{"formula": "slab model of the antipolar orthorhombic Pbca ZrO₂ (201) surface (free-standing, 8 cation layers)", "case": "indexed on a 10.1 × 5.3 × 5.1 Å cell, with 6 H2O taken up on each face per 75 Å² cell", "xc": "one-shot HSE06 on r2SCAN+rVV10 orbitals and geometries", "remark": "not checked against measurements; some molecules are loosely bound and turn easily; sensitive to the arrangement of H", "ΔIP vs. bare film (bulk VBM reference, mean of both surfaces) [eV]": 0.70}
{"formula": "Pca2_1 Hf₀.₅Zr₀.₅O₂ (100) slab in vacuum (6 cation layers)", "case": "polar axis c, Hf and Zr in alternate planes, with 2 × (O replaced by NH) on each face per 26 Å² cell", "xc": "r2SCAN+rVV10", "remark": "not checked against measurements; the bare film is only metastable; sensitive to the arrangement of H", "ΔIP vs. bare film (bulk VBM reference, mean of both surfaces) [eV]": -1.98}